Simulation summary

Sc,Nb-codoped polar orthorhombic ZrO₂ (Pca2₁) with 12.5% Sc and 12.5% Nb on the cation sites, stress-free, one quasi-random Zr24Sc4Nb4O64 cell, uniform polarization reversal with the polar and spacer layers swapping roles / r²SCAN+rVV10 (remark: this method missed its lab check; another path to the same state is lower; real films switch at far lower fields) / intrinsic switching field from the maximum slope of the energy path, forward 12.8 MV/cm / theoretical intrinsic coercivity from the steepest slope of the polarization-reversal path, backward 12.8 MV/cm
layered hexagonal (held flat) GaN with Y on 8.33% of the cation sites, stress-free, one quasi-random Ga44Y4N48 cell / PBEsol (remark: not checked against measurements) / lattice constant a 3.370 Å / c 4.711 Å
Ti(OiPr)4 adsorbed on bare cubic TaN(100), distorted, coverage 0.65 per nm², intact / r²SCAN+rVV10 (remark: this method missed its lab check; the thin slab distorts; the surface is metastable, as it has a lower form) / electronic adsorption energy ΔE_ads, exothermic negative -5.35 eV
AlHMe2 adsorbed on bare Ge(100), with buckled dimers (p(2×2)), coverage 0.78 per nm², intact / r²SCAN+rVV10 (remark: at best metastable, as a reacted form is lower in r2SCAN+rVV10) / surface deformation energy 0.27 eV / E(adsorbate in adsorbed geometry) − E(relaxed free adsorbate) 1.54 eV / interaction energy of the deformed adsorbate and surface -2.85 eV / nonlocal vdW term of the adsorption energy -0.37 eV
IGZO (ZnInGaO₄) (space group R3m, rhombohedral), La substitutional on Ga (LaGa) / DD-RSH-CAM / 0–0 transition energy for electron capture starting from charge state +1 2.86 eV / reorganisation energy λ for electron capture by a centre of charge +1 1.65 eV / ⟨ħω⟩ (e⁻ capture, initial q = +1) 39 meV / lower limit on the Huang–Rhys factor for electron capture by a center of charge +1 42.4 / classical barrier for nonradiative electron capture in the +1 charge state 0.22 eV / luminescence band maximum for radiative capture of an electron by the defect with charge +1 1.20 eV
non-crystalline HfO₂ with 6.7 surface OH groups per square nanometer, H2O adsorbed on a full inhibitor layer of pivalic acid (bound by tBuCOOH + OH* → C5H9O2* + H2O; 3.3 per nm²), 1.19 nm² cell / r²SCAN+rVV10 (remark: this method missed its lab check on layers' densities and losses; one patch of a glass that a learned potential made) / adsorption energy for molecular (undissociated) adsorption, negative if favorable -0.85 eV
single Ru adatom on freestanding graphene with one C vacancy, lattice expanded 6% in both in-plane directions, at the transition state for passing through / r²SCAN+rVV10 (remark: the spin state depends on the k-mesh) / Ru magnetic moment (Hirshfeld) 0.98 μB / total magnetic moment 1.04 μB
otherwise H-terminated 4H-SiC(0001) with bilayer steps, reaction CH3* → CH3(g) (desorption of a radical) at a surface C atom at a step's edge, a neighbouring C bears H, 2.62 nm² cell / r²SCAN+rVV10 (remark: not checked against measurements) / desorption energy (E_des) 3.20 eV
bare ruthenium(0001), reaction [C2H3N3]* + Ru(tmm)(CO)3 → [C2H3N3]Ru(tmm)(CO)2* + CO (Ru(tmm)(CO)3 = tricarbonyl(trimethylenemethane)ruthenium) at a full inhibitor layer of 1,2,4-triazole (bound by triazole → C2H3N3*; 3.8 per nm²), 1.57 nm² cell, gas at 10 Pa / transition-state theory on r²SCAN+rVV10 (remark: not checked against measurements; from a constrained structure, not a true saddle; the separated products may be too high; with estimated vibrations) / log10(r_net / s⁻¹) per site at 150 °C, competing reactions neglected -11.7 / log10(r_net / s⁻¹) per site at 250 °C, competing reactions neglected -9.7 / log10(r_net / s⁻¹) per site at 350 °C, competing reactions neglected -8.3
gas-phase dissociative electron attachment e⁻ + InMe2(CH2tBu) → InMe(CH2tBu) + CH3⁻ / ωB97M-V//ωB97X-D3(BJ) (remark: not checked against measurements) / thermochemical threshold at 0 K 2.70 eV
formation of HF* and Al* from AlF* and H* on Mo(111) / optB88-vdW//rev-vdW-DF2 (remark: this method puts whole depositions too far uphill) / energy change of the surface reaction, each species adsorbed on its own 1.78 eV
amorphous SiO2 with 4.1 F per nm², C atom (in C2H6Al; bonded to 3 H and Al; one of 2 alike) of reacted AlMe3 (split into C2H6Al (on F and O) and CH3 (on Si)), coverage 0.69 per nm² / PBEsol ΔSCF on r²SCAN+rVV10 geometries (remark: not checked against measurements; one small patch, and a learned potential made the glass; the surface is metastable, as it has a lower form; other products may be lower) / C 1s core-level shift with respect to C bound to 3 H and Al in gaseous TMA 0.07 eV
bare copper(111), reaction SiH3(nBu) → C4H11Si* + H* (by C-H scission; SiH3(nBu) = butylsilane), 0.88 nm² cell / optB88-vdW//r²SCAN+rVV10 (remark: not checked against measurements) / ΔE_rxn (separated reactants → adsorbed products, surface annealed) 0.30 eV
a free-standing (101) film of 8 cation layers cut from non-polar orthorhombic (Pbcn) Hf0.5Zr0.5O2, indexed on a 4.9 × 5.7 × 5.2 Å cell, Hf and Zr in alternate planes, bare / r²SCAN+rVV10 (remark: not checked against measurements; it may have no barrier to the lower form; only metastable) / mean M–(μ_2-O) bond distance on the face with the lower vacuum energy level 2.02 Å / average net charge from Bader partitioning for oxygen bonded to 2 cations at the surface with the lower vacuum energy level -1.29 e / mean M–(μ_3-O) bond distance on the face with the lower vacuum energy level 2.14 Å / average net charge from Bader partitioning for oxygen bonded to 3 cations at the surface with the lower vacuum energy level -1.32 e
polar orthorhombic (Pca21) HfO2 with Sn on 3.12% of the cation sites and uncompensated vacancies on 1.56% of the O sites, stress-free, one quasi-random Hf31SnO63 cell / PBEsol (remark: not checked against measurements) / lattice constant a 5.239 Å / b-axis lattice constant 5.011 Å / c 5.053 Å
W(110)-mediated fragmentation of Al(CH₃)* into Al* and CH₃* / rev-vdW-DF2 (remark: this method puts whole depositions too far uphill) / energy change of the surface reaction, each species adsorbed on its own -0.07 eV
β-Si₃N₄(0001), surface coverage 6.0 NH₂ nm⁻² and 6.0 NH nm⁻², reaction N-H* + MgCp2 → N-Mg(C5H5)* + CpH (first ligand exchange), 1.50 nm² cell / rev-vdW-DF2//r²SCAN+rVV10 (remark: not checked against measurements; includes a rearrangement after desorption) / desorption energy of the volatile product -0.29 eV
zinc-blende BP (space group F-43m), Cr on B's site / r²SCAN with HSE06 band edges (remark: a further charge may be stable; this method missed its lab check) / highest stable charge state 1 e / lowest stable charge state -1 e
gaseous 1,2,4-triazole, N atom (bonded to H, C and N), isolated molecule / HSE06 ΔSCF on r²SCAN+rVV10 geometries / N 1s photoelectron peak position on a vacuum-referenced binding-energy scale calibrated with one experimental line 407.68 eV / ΔEB(N 1s) relative to N bound to 3 H in NH₃(g) 2.16 eV
amorphous In-Ga-Zn oxide (In:Ga:Zn = 2:3:1), O atom (bonded to 2 In and 1 Zn; to 1 In, 1 Ga and 1 Zn without the defect; 2.45 Å from the defect) at an O vacancy holding two H (charge 0; as two H on metals; the missing O was bonded to 2 In, 1 Ga and 1 Zn; nearest metals In at 1.8 Å, Ga at 2.1 Å, Zn at 2.4 Å, In at 2.4 Å and In at 3.4 Å) / r2SCAN (remark: such values missed their lab check; a learned potential made the glass) / C_Q(¹⁷O) 4.54 MHz / EFG tensor asymmetry 0.05
gaseous AlCl2(NC4H8), name: dichloro(pyrrolidino)aluminium / PBE0-D3(BJ)//ωB97X-D3(BJ) / VIE 8.59 eV
D024 ZrPt3 (space group P63/mmc), r2SCAN structure / r²SCAN + SOC + Boltzmann transport with a constant mean free path (remark: the same calculation in r2SCAN missed its lab check; so anisotropic that a polycrystal's value can lie far from the mean) / nH(295 K) from the magnitude of the mean Hall coefficient 1.10 ×10²² cm⁻³ / carrier Hall mobility normalised to a mean free path of 1 nm at 295 K 0.823 cm2/V·s
amorphous In-Ga oxide (In:Ga = 1:2), O vacancy (charge +1; the missing O was bonded to 1 In and 2 Ga; nearest metals In at 1.9 Å, Ga at 1.9 Å, Ga at 2.3 Å, Ga at 3.1 Å and Ga at 3.7 Å) / LAK on r²SCAN geometries (remark: not checked against measurements; a learned potential made the glass; this form is never the stable one in HSE06) / standard deviation of the full EPR spectrum due to In, Ga and H hyperfine splittings 217.8 mT / standard deviation of the full EPR spectrum due to In, Ga and H hyperfine splittings excluding the largest-contributing nucleus 37.9 mT / participation ratio (PR) of the spin density as a fraction of a roughly 180-atom cell 0.051
β-Ga2O3 (space group C2/m), Bi on Ga's site, in its lowest form at each charge / DD-r²SCAN (remark: not checked against measurements) / relaxation volume in charge state +2 with the Fermi level at the valence band maximum 10.1 Å3 / V_rel (q = +2, EF = CBM) 24.5 Å3 / dE_f/dε_∥ ((001) biaxial strain, tension positive, charge state +2, EF = E_VBM) -151 meV/% / strain coefficient of the formation energy for uniaxial stress along [100], tension positive, charge state q = +2, EF = VBM -15 meV/%
diamond cubic Si (space group Fd-3m), Te on Si's site next to a vacancy of Si, charge -2, atom: Te with 6 Si at 2.86 Å, part of the defect / r²SCAN ΔSCF (remark: such values missed their lab check, which had only other elements; one k-point can split like atoms by about 0.3 eV) / Te 3d binding energy minus that of tellurium substituting for silicon in charge state +2 -2.04 eV / initial-state component of the Te 3d XPS chemical shift, referenced to tellurium substituting for silicon in the +2 charge state -1.89 eV / final-state relaxation contribution to the Te 3d BE shift (reference: Te on the Si sublattice at charge +2) -0.15 eV
clean (111) surface of iridium, Mg atom (bonded to 4 C, and to 3 Ir of the surface) of intact adsorbed MgCp2, coverage 0.98 per nm² / RPBE ΔSCF on r²SCAN+rVV10 geometries (remark: its lab check passed, but had no case like this; partly dissociated, with a bond stretched by over 18%; its calibration, in a metal, may not carry over) / Mg 2p3/2 XPS peak position on a Fermi-referenced binding-energy scale calibrated with one measured line 50.37 eV
Ga,Ta-codoped polar orthorhombic HfO₂ (Pca2₁) with 12.5% Ga and 12.5% Ta on the cation sites, stress-free, one quasi-random Hf24Ga4Ta4O64 cell, single domain, axis 1 the long one and 3 along the polarization as counted from fluorite / LDA (remark: not checked against measurements; functionals disagree widely) / clamped-film piezoelectric coefficient d33,f along c -4.34 pm/V
clean C54-TiSi₂(001), reaction MoCl5 → MoCl4* + Cl* at a full inhibitor layer of butanethiol (bound by BuSH → C4H9S* + H*; 5.1 per nm²), less one molecule per cell,, 1.57 nm² cell / optB88-vdW//r²SCAN+rVV10 (remark: not checked against measurements; the slab has a lower form) / reaction energy from the separated reactants to the adsorbed products -0.93 eV
O vacancy with added F near the amorphous Al₂O₃/amorphous InGaZnO₄ interface, 2.5 Å into the amorphous InGaZnO4 from interface 2 / r2SCAN (remark: one site in one model; includes a wider rearrangement of the stack; not checked against measurements) / F binding energy relative to interstitial F 6.3 Å into a-InGaZnO₄, positive if bound, EF at the CBM of a-InGaZnO₄ 1.46 eV
amorphous mixed oxide of indium, gallium and zinc in the atomic proportions 1:2:1, Ga atom (neighbours O at 1.78, 1.79 and 1.89 Å; nearest metal Zn at 2.73 Å; 1.83 Å from the defect) at an O vacancy holding one H (charge 0; as H on metal; the missing O was bonded to 1 In and 2 Ga; nearest metals In at 1.5 Å, Ga at 1.8 Å, Zn at 2.3 Å, Ga at 2.8 Å and Zn at 3.7 Å) / HSE06 on r²SCAN geometries (remark: a learned potential made the glass; this form is never the stable one in HSE06) / s-projected atomic spin population (PAW sphere) 0.026 electrons / on-site p spin magnetisation within the PAW radius 0.066 electrons / nd↑ − nd↓ in the atom's PAW sphere 0.017 electrons
Si-terminated MoSi₂(101̄1) slab (hexagonal bulk structure) with PF₂ adsorbed / optB88-vdW//rev-vdW-DF2 (remark: the same calculation in rev-vdW-DF2 missed its lab check; the surface itself rearranges) / energy of formation from HF(g), PH₃(g) and H₂(g) -2.12 eV
ring-opening of surface-bound cyclo[C(C)CCHCHCH] into CCHCHCHCC* on the aluminum/nickel-terminated (110) facet of NiAl / rev-vdW-DF2 / C–C separation in the transition state of the bond undergoing scission 2.24 Å / magnitude of the imaginary vibrational wavenumber at the saddle point, slab kept rigid 100 cm⁻¹ / total net Bader charge of the adsorbed species in the TS geometry -2.37 e / zero-point vibrational energy correction to the forward reaction barrier -0.06 eV